We ran DFT-r2SCAN on CdInGaSe2Te2 (C2) and found that its min. Ga–1NN distance is 2.434 Å and its maximum distance from Ga to its first-shell neighbors is 2.622 Å.